DFT results

Crystal	Method	Remark	Result
CdSnAs2 (101) on monoclinic Al2O3 (100)	r2SCAN+rVV10	-	interfacial work of separation 0.22 J/m2; shortest nearest-neighbor distance across the interface 2.70 Å; dipole potential step across the interface -0.07 eV
VN (100) on Nb3B2 (100)	r2SCAN+rVV10	-	interfacial work of separation 2.90 J/m2; shortest nearest-neighbor distance across the interface 2.09 Å; Φ(VN) − Φ(Nb3B2) -0.20 eV
CdZnTe2 (100) [zincblende (110)] on CuGaSe2 (110)	r2SCAN+rVV10	-	interfacial work of separation 0.31 J/m2; shortest nearest-neighbor distance across the interface 2.68 Å; dipole potential step across the interface -0.37 eV
BaPd (010) on tetragonal BaTiO3 (100)	r2SCAN+rVV10	this method failed a lab check: work of separation	interfacial work of separation 1.39 J/m2